Crystal & Space group & System & Method & Remark & Result \\
\hline
trigonal N$_{6}$NbTi$_{3}$Zr$_{2}$ & P3m1 & Hf$_\text{Zr}$ defect (site 1 of 2), 1 in 8 & PBEsol & - & substitution energy 0.05 eV \\
rhombohedral Cu$_{3}$Pt$_{4}$ & R3 & Au$_\text{Pt}$ defect (site 1 of 2), 1 in 16 & WC & doubtful: it includes the strain energy of another functional's geometry & substitution energy 0.33 eV \\
Mg2Cd3Te5 & I-4m2 & (100) surface, 4.6 Å film & PBEsol+D3(BJ) & doubtful: it includes the strain energy of another functional's geometry & surface energy 0.49 J/m2 \\
Ga4PAs3 & Cm & neutral As-on-P antisite (site 1 of 2), 32-atom cell, from the pure elements & PET-OMat-S (machine-learned potential) & - & formation energy 0.15 eV \\
tetragonal Cl$_{4}$Cs$_{2}$I$_{2}$Sn & I4/mmm & - & HSE06 & - & formation energy -1.43 eV/atom \\
IrZn2Ge & P63/mmc & (0001) surface, 4.1 Å film & HSE06 & doubtful: it includes the strain energy of another functional's geometry & surface energy 1.26 J/m2 \\
tetragonal Bi$_{2}$Pd$_{9}$Zn & P4/mmm & - & PBEsol & - & bulk modulus 164 GPa \\
hexagonal Ge$_{2}$PdY$_{3}$Zn$_{3}$ & P$\bar{6}$2m & (10$\bar{1}$0)-oriented surface, 5.9 Å film & HSE06 & - & density of states within about 0.2 eV of the Fermi level 0.443 states/eV per atom \\